Computed values

With r2SCAN meta-GGA, we obtain for NbRu2Pt (#123) (remark: without LO-TO splitting) a top zone-centre optical mode of 204 cm⁻¹.
Calculations on Zn5S2SeTe2 (#160) (+1% uniaxial strain along [1-100]) with r2SCAN meta-GGA (remark: without LO-TO splitting) yield a top zone-centre optical mode of 326 cm⁻¹.
With GGA-PBEsol, we obtain for Y2TiInN (#123) (remark: without LO-TO splitting) a top zone-centre optical mode of 470 cm⁻¹.
Calculations on LaTi5Al4 (P4/mmm) with PET-OMat-S (machine-learned potential) (remark: without LO-TO splitting) yield a top zone-centre optical mode of 305 cm⁻¹.
With SevenNet-0 (machine-learned potential), we obtain for NbWPd2 (Pmmm) (remark: without LO-TO splitting) a top zone-centre optical mode of 191 cm⁻¹.
Calculations on Pd3PtAg2S6 (P-3m1) (at 8 GPa) with r2SCAN meta-GGA (remark: without LO-TO splitting) yield a top zone-centre optical mode of 366 cm⁻¹.
Calculations on ZrAgGa2 (P4/mmm) (at 4.5 GPa) with GGA-PBEsol (remark: without LO-TO splitting) yield a top zone-centre optical mode of 240 cm⁻¹.
Calculations on Ti4Ni4In2BiSb (#82) (-1.5% biaxial strain in the (001) plane, other dimensions held) with CHGNet 0.3.0 (machine-learned potential) (remark: without LO-TO splitting) yield a top zone-centre optical mode of 239 cm⁻¹.